{"compound": "NbO6Ti2 (10-11)", "space_group": "No. 162", "method": "r2SCAN", "surface energy per unit area [J/m²]": 0.90}
{"compound": "dinickel boride (Ni2B)", "space_group": "No. 140", "system": "(332) face, no spin", "method": "r2SCAN", "surface energy per unit area [J/m²]": 2.54}
{"compound": "CsKS3Sn (11-1)", "space_group": "No. 12", "method": "r2SCAN", "surface energy per unit area [J/m²]": 0.14}
{"compound": "Ag3Mg13 (001)", "space_group": "No. 187", "method": "r2SCAN", "surface energy per unit area [J/m²]": 0.77}
{"compound": "Fe8AuSe15", "space_group": "P1", "system": "(10-1) surface", "method": "r2SCAN", "surface energy per unit area [J/m²]": 0.39}
{"compound": "Bi3O7Pt (001)", "space_group": "No. 20", "method": "r2SCAN+rVV10", "surface energy per unit area [J/m²]": 0.85}
{"compound": "Bi5NaO18Ta4 (11-1)", "space_group": "No. 8", "method": "r2SCAN", "surface energy per unit area [J/m²]": 0.90}
{"compound": "AgTiZr (001)", "space_group": "No. 107", "method": "r2SCAN", "surface energy per unit area [J/m²]": 1.36}